First-principles data

ordered MoSe₁.₇₅Te₀.₂₅ [Pm], +1.5% biaxial strain in the (001) plane by PBE+D3(BJ) => direction-averaged hole mass mh (harmonic mean) 0.897 mₑ, total energy per atom referenced to zero strain 5.459 meV per atom, average in-plane normal stress (+ tensile, − compressive) 2.992 GPa